First-principles data

r²SCAN+D3(BJ) gives Cl substituting for I in NbSe2IBr (P-1) (1 in 6) a cell parameter a of 6.774 Å, a unit cell dimension b of 6.866 Å, a length of lattice vector c of 7.678 Å, a ⟨d<sub>NN</sub>⟩ (dopant site, 2-fold coordination) of 2.659 Å and an atomic volume change ΔΩ/Ω<sub>0</sub> of -1.421 %.

PBEsol gives CoGa<sub>3</sub> (100) (P4<sub>2</sub>/mnm) (9.3 Å film) a DOS near E<sub>F</sub> (about ±0.2 eV) of 0.555 states/eV per atom.

mBEEF predicts that Cs<sub>5</sub>HBr<sub>4</sub> (110) (I4/mmm) (10.7 Å film) has a valence band maximum below the vacuum level of 4.03 eV.

PBEsol predicts that Sc<sub>2</sub>FeRu<sub>3</sub>C<sub>2</sub>P<sub>2</sub> (Cm) has a cell volume per atom of 13.0 Å3/atom.

r2SCAN predicts that YIr<sub>4</sub>Ge<sub>6</sub> (I-42m) has a theoretical E<sub>g</sub> of 0.00 eV.

PBEsol gives Li<sub>4</sub>Sn<sub>2</sub>S<sub>5</sub>O (Cm) a m<sub>e</sub>* of 0.41 m0.

LDA predicts that the (110) surface of Na3BiO4 (P2/c) (8.5 Å film) (remark: doubtful: the cell's symmetry or starting geometry may have kept it from a lower structure) has an electron affinity of 4.58 eV.

r2SCAN gives In<sub>5</sub>AsSb<sub>4</sub> (Cm) a cell parameter a of 15.16 Å, a unit cell dimension b of 4.585 Å, a length of lattice vector c of 11.20 Å, a mass density of 5.579 g/cm³, an average nearest-neighbor distance ⟨d<sub>NN</sub>⟩ of 2.765 Å and an angle between the a and c axes of the conventional cell of 119.7 degrees.

LDA gives KBiSSe (11-20) (R3m) (10.4 Å film) a theoretical E<sub>g</sub> of 1.30 eV.

PBEsol predicts that PdCoGe (P4/nmm) has a cell volume per atom of 13.2 Å3/atom.

GAM gives Ca<sub>2</sub>Zn<sub>3</sub>Ga<sub>4</sub>Si (P-4m2) a DOS near E<sub>F</sub> (about ±0.4 eV) of 0.269 states/eV per atom.

PBEsol predicts that Sc<sub>2</sub>Mn<sub>3</sub>Ge (10-10) (P6<sub>3</sub>/mmc) (4.2 Å film) has a surface energy per unit area of 2.06 J m-2.

PET-MAD-S 1.6 (machine-learned potential) predicts that a substitutional copper impurity at the platinum site in Hf<sub>6</sub>PtSn (Pm-3) (1 in 4) has a substitution energy of 2.48 eV.

r2SCAN predicts that AuAg<sub>5</sub> (P-62m) has a cell volume per atom of 17.4 Å3/atom.

HSE06 gives URhAl (P-62m) a DOS near E<sub>F</sub> (about ±0.4 eV) of 0.502 states/eV per atom, a spin polarization near the Fermi level of 6.51 % and a highest spin magnetic moment among all atomic sites of 1.983 μ_B. Experiment gives it an ordered moment of 0.94 μB (ZrNiAl type, for U, polarized neutron diffraction).

rMGGAC predicts that a substitutional sulfur impurity at the oxygen site (site 2 of 2) in chromium(IV) oxide (CrO<sub>2</sub>) (Pnma) (12.5% S) has a DOS near E<sub>F</sub> (about ±0.4 eV) of 0.334 states/eV per atom, a spin polarization near the Fermi level of 90.30 % and a highest spin magnetic moment among all atomic sites of 2.457 μ_B.